formula & space group & case & method & remark & result \\
\hline
O2 Te1 Yb2 & P$\bar{3}$m1, #164 & at a pressure of 3 GPa & HSE06 & - & volume per atom 17.3 Å3/atom \\
Mg3Zn4Te7 & Cm & - & r²SCAN+SOC & doubtful: it includes the strain energy of another functional's geometry & ΔE$_f$ -0.75 eV atom⁻¹ \\
ZrNbCN & Pmma & +1% biaxial strain in the (001) plane & TM & - & 589 nm reflectivity 35.97 %; refractive index n (λ = 589 nm) 2.480; 589 nm extinction coefficient 1.839; refractive index n (λ = 193 nm) 2.077; 193 nm extinction coefficient 2.226 \\
MgMnTeO6 & P312 & - & DD-r²SCANH & not the ground state & maximum spin magnetic moment on a single atom 2.910 μ_B \\